Calculated properties

A 2D form of HfPtS2Se2 (under an in-plane biaxial strain of +0.8%) was studied in DFT (r2SCAN) (remark: doubtful), where its electron affinity equals 5.22 eV.
HfZr5N6 in P-6m2 (+2.25% shear strain between [0001] and [1-100]) was studied in DFT (PBEsol), where its density of states within about 0.4 eV of the Fermi level equals 0.260 states/eV per atom, its energy relative to the unstrained cell equals 2.252 meV/atom and its shear stress equals 2.816 GPa.
Within PBE0@PBE, cubic Cs2NaAlCl6 in No. 225 (-3% (001) biaxial strain) is found to have a theoretical smallest direct gap of 6.400 eV.
Within PET-OMat-S (machine-learned potential), cubic Mn4P in No. 221 (remark: not the ground state) is found to have a formation energy of 0.36 eV per atom.
Within rVV10, hexagonal MoAsBr in No. 187 (with the lattice vectors of MoPBr) is found to have a mean distance to the nearest neighbour of 2.618 Å and a mean distance from the As site to its 3 nearest neighbours of 2.572 Å.
MnFeCo3Ni3 in P4mm was studied in MACE-MPA-0 (machine-learned potential), where its shear modulus (Hill average) equals 83.89 GPa, its Young's modulus (Hill average) equals 215.6 GPa, its elastic constant C11 equals 224.9 GPa, its elastic constant C12 equals 126.1 GPa, its elastic constant C13 equals 139.5 GPa and its elastic constant C33 equals 249.2 GPa.
Within DFT (r2SCAN), monoclinic Pt4Pd3NiSi8 in No. 6 (+3% biaxial strain in (001), no Poisson relaxation) is found to have a density of states within about 0.4 eV of the Fermi level of 0.282 states/eV per atom and a mean in-plane stress, positive in tension of 10.22 GPa.
Within DFT (r2SCAN), ScCu2InO4 in C2/m (+3% biaxial strain in the (010) plane) is found to have a volume of 13.8 Å³ per atom.
CdSbSnI in Pmmn (at 0.5 GPa) was studied in PBE+D3(BJ), where its lattice constant a equals 4.200 Å, its lattice constant b equals 4.275 Å, its lattice constant c equals 13.17 Å, its density equals 6.739 g/cm³, its mean distance to the nearest neighbour equals 3.057 Å and its shortest distance from Sn to its first shell of neighbours equals 3.089 Å.
tetragonal La2ScYO6 in No. 123 was studied in MACE-MPA-0 (machine-learned potential), where its formation energy equals -3.29 eV per atom.
Within PET-OMat-S (machine-learned potential), rhombohedral Au3CuI4 in No. 166 is found to have a volume of 26.4 Å³ per atom.
K2AuInI6 in P4/mmm (at 4 GPa) was studied in DFT (PBE) (remark: doubtful), where its density of states within about 0.2 eV of the Fermi level equals 0.102 states/eV per atom.
cubic CuAgO in No. 216 was studied in SevenNet-0 (machine-learned potential), where its lowest optical phonon at the zone centre (negative if imaginary) equals 61.78 cm⁻¹.
orthorhombic Mo2SeTe3 in No. 44 (+1% (010) biaxial strain) was studied in rev-vdW-DF2, where its lattice constant a equals 3.520 Å, its lattice constant b equals 27.83 Å, its lattice constant c equals 6.086 Å, its density equals 7.282 g/cm³, its mean distance to the nearest neighbour equals 2.680 Å and its shortest distance from Te to its first shell of neighbours equals 2.729 Å.
Within DFT (r2SCAN), tetragonal Ti2Ir3Pt3B2 in No. 99 is found to have a theoretical band gap of 0.00 eV.
Within rev-vdW-DF2, PdAuSn8 in C222 (-2.25% biaxial strain in the (001) plane, other dimensions held) is found to have a density of states within about 0.2 eV of the Fermi level of 0.374 states/eV per atom.